First-principles data

Within LAK with a full core hole on r2SCAN geometries, an O atom (of a hydroxyl; neighbours Ga at 1.88 Å (which has 4 O), Zn at 2.17 Å (4 O); H at 0.972 Å; 0.97 Å from the defect) at interstitial H (charge +1; as a hydroxyl; nearest metals Ga at 2.4 Å, Zn at 2.7 Å, Zn at 2.9 Å, Zn at 2.9 Å and Ga at 3.1 Å) in low-density a-InGaZnO₄ (ρ = 5.24 g/cm³) (remark: such values missed their lab check; a learned potential made the glass) is found to have a change in oxygen K-edge X-ray absorption onset energy from that of the same atom without the defect of 1.58 eV and an O K-edge XAS centroid shift vs. the same atom in the defect-free structure of 0.49 eV. Within rev-vdW-DF2, AlH(CH₃)₂ adsorbed on the mixed aluminum/scandium-terminated (111) face of Al₃Sc already covered with 4.3 N(CH₃)₂ species per square nanometer (1.16 nm² cell) is found to have a shortest adsorbate-to-substrate H–Sc bond distance of 2.03 Å, an Al–C bond length in the adsorbate of 1.99 Å and an Al–H bond length in the adsorbate of 1.68 Å. A complex of Sn at the Hf position and Ta at the Hf position in m-hafnium oxide (net spin 0 μB at charge +1 and 1 μB at charge 0, in a metastable form at charge 0) was studied in HSE06 + one-dimensional multiphonon theory (remark: one charge is never the lowest (negative U); from an extrapolated curve; near or past the s-wave limit, so it only shows fast capture; such values missed their lab check badly, and real capture can be far faster), where its direct multiphonon-emission cross section for conduction-band electron capture at 300 K, q = +1 equals 8.2e-14 cm², its direct multiphonon-emission cross section for conduction-band electron capture at 150 K, q = +1 equals 1.4e-13 cm², its direct multiphonon-emission cross section for conduction-band electron capture at 450 K, q = +1 equals 6.1e-14 cm², its direct multiphonon rate coefficient for electron capture at T = 300 K into the defect with initial charge q = +1 equals 7.7e-07 cm³/s and its thermal activation energy of σn near 300 K, electron capture at q = +1 equals -0.02 eV. Within DD-PBE0 on r2SCAN geometries, interstitial Zn in amorphous MgSiO₃ (charge +1, Fermi level at mid-gap, mean over cells' lowest sites) (remark: not checked against measurements; a learned potential made the glass) is found to have a solution energy (atomic Zn reference) of -0.89 eV. Within TASK, Hf_Ga near the a-HfO₂/a-InGaZnO₄ interface (2.9 Å into the amorphous InGaZnO4 from interface 1, at a site bonded to 4 O) (remark: one site in one model; shallow levels aren't counted) is found to have a most stable charge state over the full EF range of the a-InGaZnO₄ bandgap of 1 e. The reaction WF6 → WF5* + F* (dissociative adsorption) on bare monoclinic WO3(001) (1.08 nm² cell) was studied in RPBE//r2SCAN+rVV10 (remark: r2SCAN+rVV10 missed its lab check on barriers), where its activation barrier relative to the adsorbed state equals 0.98 eV, its transition state energy with respect to the isolated reactants equals 1.32 eV, its reverse activation energy equals 0.52 eV and its energetic span of the reaction path (largest rise from any state to a later one) equals 1.32 eV. A surface Ta atom (bonded to 5 O, and to O of the adsorbate; 1.9 Å below the adsorbate-free surface's top heavy atom) beside intact adsorbed MoO2Cl2 on amorphous Ta2O5 with 4.7 OH per nm² (coverage 0.79 per nm²) was studied in HSE06 ΔSCF on r2SCAN+rVV10 geometries (remark: its lab check passed, but had no case like this; one small patch, and a learned potential made the glass; the surface is metastable, as it has a lower form; its calibration, in a metal, may not carry over; less sure for a transition metal in a compound), where its binding energy Eb of the tantalum 4f7/2 level with respect to the vacuum level of the surface without adsorbates (calibrated to one measured line) equals 31.15 eV. a single O₂ molecule on suspended graphene with one H-terminated nanopore (one six-atom ring missing, one H on each of 6 rim atoms) was studied in transition-state theory on HSE06-D3(BJ) on r2SCAN+rVV10 geometries (remark: not checked against measurements; the gas may also react with the sheet; rough, by a factor of ten or more; no tunnelling), where its log₁₀ of the per-pore translocation rate in s⁻¹ from gas at 25 °C and 1 bar equals -20.3 and its log₁₀ of the per-pore translocation rate in s⁻¹ from gas at 400 °C and 1 bar equals -6.3. The reaction O-Cu(acac)* + N2H4 → O-Cu(NHNH2)* + Hacac (co-reactant's ligand exchange; following O-H* + Cu(acac)2 → O-Cu(acac)* + Hacac; the grafted Cu is bonded to one O of the surface) on α-cristobalite SiO₂(101) terminated by 4.9 non-geminal single silanol groups per nm² (1.63 nm² cell) was studied in r2SCAN+rVV10, where its Bader charge of the reacting Cu atom at the transition state equals 0.89 e and its Bader charge of the reacting N atom at the transition state equals -0.63 e. the gas-phase ion-pair formation e⁻ + ScEt2(OH) → ScEt(OH)⁺ + C2H5⁻ + e⁻ was studied in r2SCAN-D4//ωB97X-D3(BJ) (remark: not checked against measurements), where its thermochemical onset at 0 K equals 8.60 eV. Within ωB97M-V/SMD//B3LYP-D4, the first intermediate in the aqueous oxidation of the Si-Si bond of Si(OH)2-Si on an edge of a ten-atom cage cut from silicon and capped with H, as on a (100) face (a cluster model of silicon) by H2O2 with HCl (3 further explicit waters, etchant at 1 mol/L, its parts already together, multistep oxidation; at this point: adduct) is found to have a Si-Si Wiberg bond order (bond to the leaving group) of 0.89, an IAO charge on the central Si atom of 1.08 e and an IAO charge on the leaving Si of -0.01 e. the gas-phase dissociation NiMe2(cod)⁻ → NiMe2⁻ + cod (cod: 1,5-cyclooctadiene) was studied in ωB97M-V//ωB97X-D3(BJ) (remark: not checked against measurements; the double hybrid and the other functionals disagree), where its energy change on dissociation at 0 K equals 0.35 eV. O at the C position in zincblende silicon carbide (net spin 0 μB at charge +2 and 1 μB at charge +1) was studied in HISS (remark: such values missed their lab check), where its vertical PL energy, conduction band electron captured by the defect at q = +2 equals 0.22 eV, its vertical photoionisation energy for electron release from charge state +1 equals 0.46 eV, its Eem for hole capture at q = +1 (vertical, if radiative) equals 2.29 eV and its vertical photoionization energy for hole emission from charge state +2 equals 2.53 eV. a wurtzite Al₀.₆₇Sc₀.₃₃N(0001) capacitor with short-circuited Mo(110) electrodes (8 cation planes thick, ordered alloy with zigzag chains of the rarer cation, bcc Mo strained to fit the film, abrupt single-domain model, with Pt in place of the metal of the electrode's first plane at its top interface, polarized away from the top interface, planes counted from the interface that the polarization points away from) was studied in r2SCAN+rVV10 (remark: not checked against measurements; an electrode reconstructed), where its out-of-plane polar offset Δz(cation–anion) at cation plane 7 equals 0.48 Å and its out-of-plane polar offset Δz(cation–anion) at cation plane 8 equals 0.51 Å. Within r2SCAN+rVV10, the band of the bend of CH bonded to two C and Pt (the 4th highest in wavenumber of 4 such; one mode per cell) at the reacting site after the step Pt(MeCp)Me3 → C9H15Pt* + H* (Pt(MeCp)Me3 dissociates at a C-H bond of the ring's methyl) on adsorbate-free Ir(111) (1.0 nm² cell) (remark: such values missed their lab check in r2SCAN+rVV10; the product may have lower forms) is found to have an ω_harm of 817 cm^-1 and a harmonic vibrational frequency upon H-to-D isotopic substitution of 619 cm^-1. Within DFT (r2SCAN), arsenic substituted on a Si site at the CSL interface between C54-type TiSi₂(001) and N-terminated TiN(111) (one solute atom per 1.38 nm², matched at 7:19 surface cells, rotated by 4.2°, TiN strained by -3.1% and -3.6%, with a the shortest axis and c the longest) (remark: this method missed its lab check; an idealized interface, with no sites tried inside the TiN; the host has moments that may be an artifact; the conductor would break within itself first; the fracture surfaces are metastable) is found to have a Rice-Wang change in work of separation per solute atom, solute on the TiSi₂ fracture surface (negative if embrittling) of -1.24 eV and a ΔW_sep/A, solute on the TiSi₂ fracture surface of -0.14 J/m².